* ZrTi2V2N5 (zirconium titanium vanadium nitride) in #139: MACE-MPA-0 (machine-learned potential) E_f -1.44 eV per atom
* Ga3In2As4Sb in #44: DFT (r2SCAN) E_f -0.37 eV per atom
* Ti4H7F in #215: SevenNet-0 (machine-learned potential) E_f -0.77 eV per atom
* AgIBr2 in #12: hybrid DFT (HSE06) E_f -0.34 eV per atom
* IrAsTe in #198: vdW-DF-cx (remark: doubtful: it includes the strain energy of another functional's geometry) E_f -0.42 eV per atom
* intermetallic MoRu3Al2 in #123: PET-OMAD-S (machine-learned potential) E_f -0.46 eV per atom
* In2Hf2O7 (indium hafnium oxide) in #12: rSCAN (remark: doubtful: it includes the strain energy of another functional's geometry) E_f -2.83 eV per atom
* Ti4VGe3 in I4/mcm: DFT-PBEsol E_f -0.71 eV per atom
* 6H-barium ruthenate: hybrid DFT (HSE06) (remark: doubtful: it includes the strain energy of another functional's geometry) E_f -1.75 eV per atom
* La3Pt2NiIn3 in P-62m: r2SCAN+rVV10 E_f -0.92 eV per atom
* Ta2Te3 (tantalum telluride) in #11, sheet, 1L nanosheet: r2SCAN+D3(BJ)+SOC (remark: doubtful: it includes the strain energy of another functional's geometry) E_f -0.25 eV per atom
* AlGa7Te3Se5 in #156: r2SCAN+D3(BJ)-ATM E_f -0.57 eV per atom
* Sn3Ge3Se2S2Te2 in #8: DFT (r2SCAN) (remark: doubtful: it includes the strain energy of another functional's geometry) E_f -0.21 eV per atom
* SrSiAs2 in I-42d: DFT (LDA) (remark: doubtful: it includes the strain energy of another functional's geometry) E_f -0.63 eV per atom
* Zr4Pt2Pd2AlGa3 in Imm2: DFT (r2SCAN) E_f -0.89 eV per atom
* HfTlS2F in #11: r2SCAN+SOC (remark: doubtful: it includes the strain energy of another functional's geometry) E_f -1.96 eV per atom